| formula | symmetry | functional | remark | lowest optical phonon at the zone centre (negative if imaginary) [cm⁻¹] |
|---|---|---|---|---|
| tetragonal Mg4ZrAg5 | P4/mmm, no. 123 | SevenNet-l3i5 (machine-learned potential) | - | 41.12 |
| monoclinic CdHg4ZnS6 | Cm, no. 8 | PET-OMat-S (machine-learned potential) | - | 26.36 |
| Mg3RhAl3Si2 | P-62m | PET-MAD-S 1.6 (machine-learned potential) | - | 162.1 |
| Pb3SSeTe | C2/m | PBEsol | - | 25.65 |
| monoclinic MgBrAt | C2/m, no. 12 | PET-MAD-S 1.6+D3(BJ) (machine-learned potential) | - | 44.69 |
| Ti4AgAl5 | P4/mmm | EAM (force field) | - | 37.42 |
| orthorhombic Ga2MnWO8 | Cmmm, no. 65 | MACE-MPA-0 (machine-learned potential) | - | 119.6 |
| rhombohedral Ti6WO12 | R-3, no. 148 | PBEsol | - | 107.0 |
| monoclinic TlCuBiCl6 | C2, no. 5 | PBEsol | - | 20.07 |
| SrAgIn | P-62m | PET-OMAD-S (machine-learned potential) | - | 57.10 |
| tetragonal Pt5Al | P4/mmm, no. 123 | PBEsol | - | 52.45 |
| tetragonal PtIn5 | I4/mcm, no. 140 | PET-MAD-S 1.6 (machine-learned potential) | - | 33.22 |
| Mg2Zn3Al2 | C2/m | PBEsol | - | 56.49 |
| Ag8P | I4/mmm | PBEsol | - | 79.26 |
| trigonal Hf3S5Te | P31m, no. 157 | PET-OMat-S+D3(BJ) (machine-learned potential) | - | 56.17 |
| monoclinic Nb2Rh5Pt5 | C2/m, no. 12 | PET-MAD-S 1.6 (machine-learned potential) | - | 87.42 |
| tetragonal RuNbO4 | I41md, no. 109 | PBEsol | doubtful | 127.8 |
| tetragonal Ni4Cu5 | I4/mmm, no. 139 | PBEsol | - | 164.9 |
| trigonal Pt7Ag2 | P-31m, no. 162 | PBEsol | - | 62.26 |
| tetragonal Zr2VMnGe2 | P-4m2, no. 115 | PBEsol | doubtful | 88.51 |
| LiLuTe2 | P-3m1 | PBEsol | - | 97.03 |
| tetragonal Pd2NiAu | P4/mmm, no. 123 | MACE-MPA-0 (machine-learned potential) | - | 84.27 |
| tetragonal BaIrGe | P4/nmm, no. 129 | MACE-MPA-0 (machine-learned potential) | - | 54.64 |
| rhombohedral BaGdO3 | R-3c, no. 167 | r²SCAN | - | -34.94 |